Computed values

Calculations on PdAg5Sn2 (Pmm2) (+1% biaxial strain in the (100) plane) with GGA-PBE yield a maximum first-shell Pd–neighbour separation r_max of 3.063 Å and a (100) out-of-plane strain of -0.904 %. With r2SCAN meta-GGA, we obtain for CoPdNi2Si8 (Cm) (+1.6% biaxial strain in the (001) plane) a maximum first-shell Pd–neighbour separation r_max of 2.506 Å and a (001) out-of-plane strain of -1.680 %. With r2SCAN meta-GGA, we obtain for CoPdSbAs (Pmm2, No. 25) (-1.2% biaxial strain in the (001) plane) a maximum first-shell Pd–neighbour separation r_max of 2.770 Å and a (001) out-of-plane strain of 1.428 %. Calculations on MnP-type PdSi (Pnma) with GGA-PBEsol yield a maximum first-shell Pd–neighbour separation r_max of 2.882 Å. With GGA-PBEsol, we obtain for PtPdSi (Amm2) (+1.6% biaxial strain in the (001) plane) a maximum first-shell Pd–neighbour separation r_max of 2.868 Å and a (001) out-of-plane strain of -2.092 %. With GGA-PBEsol, we obtain for Fe2PtPd3Ni2 (Amm2, No. 38) (+2.4% uniaxial strain along [010]) a maximum first-shell Pd–neighbour separation r_max of 2.790 Å and an average transverse strain of -0.881 %. With GGA-PBE, we obtain for CoPdSi2 (P2_1, No. 4) (+0.5% biaxial strain in the (001) plane) a maximum first-shell Pd–neighbour separation r_max of 2.885 Å and a (001) out-of-plane strain of -0.637 %. Calculations on PdNiSi2 (P2_1/m, No. 11) (-1% biaxial strain in the (001) plane) with GGA-PBEsol yield a maximum first-shell Pd–neighbour separation r_max of 2.846 Å and a (001) out-of-plane strain of 1.242 %. Calculations on Co2Pd (Immm, No. 71) (+3% biaxial strain in the (001) plane) with GGA-PBEsol yield a maximum first-shell Pd–neighbour separation r_max of 2.667 Å and a (001) out-of-plane strain of -2.681 %. With rev-vdW-DF2, we obtain for PdSeS (Pca2_1, No. 29) (-1.5% uniaxial strain along [010]) a maximum first-shell Pd–neighbour separation r_max of 2.482 Å and an average transverse strain of 0.260 %. With GGA-PBEsol, we obtain for PtPdSi2 (P2_1/m, No. 11) (-2% biaxial strain in the (010) plane) a maximum first-shell Pd–neighbour separation r_max of 2.854 Å and a (010) out-of-plane strain of 2.477 %. With GGA-PBEsol, we obtain for Co3Pd (Imm2, No. 44) (-3% uniaxial strain along [100]) a maximum first-shell Pd–neighbour separation r_max of 2.569 Å and an average transverse strain of 0.871 %.